Simulation summary

Formula	Space group	System	Method	Remark	Result
Cs3RbNa2As2	P3m1	(11-20) surface, 5.4 Å film	hybrid DFT (HSE06)	-	calculated band-gap energy 0.45 eV
intermetallic Hf2ZrPd9	P4/mmm	neutral Zr on the Pd site (site 3 of 4), 24-site supercell	DFT (r2SCAN)	doubtful: the average over energy may be far from the value at the Fermi level itself, and can even change the other way	density of electronic states g(E) within roughly 0.4 eV on either side of the Fermi level 0.371 states/eV per atom
intermetallic SrLaCo	Cmcm	(100) face, 7.8 Å thick layer	hybrid DFT (HSE06)	doubtful: it includes the strain energy of another functional's geometry	specific surface energy 0.27 J/m²
WMo2S6	Cm	neutral S vacancy (site 2 of 4), 36-atom cell, from the pure elements	r2SCAN+D3(BJ)-ATM	doubtful: it includes the strain energy of another functional's geometry	ΔE_f 3.21 eV
Si7GeSn6	Imm2	neutral Sn on the Si site (site 5 of 7), 28-atom supercell, elemental reference states	DFT (r2SCAN)	-	ΔE_f 0.10 eV
BaZnP	C2/m	(100) surface, 11.4 Å film	DFT (PBEsol)	-	ionization potential (IP) 3.22 eV
intermetallic NbPt	P4/mmm	Zr on the Nb site, 1/16 substitution	r2SCAN+rVV10	doubtful: it includes the strain energy of another functional's geometry	substitution energy E_sub -0.42 eV
intermetallic Sr3MgAg8	Cm	neutral interstitial Sr, 36-site supercell	DFT (r2SCAN)	-	largest displacement of a host atom 3.252 Å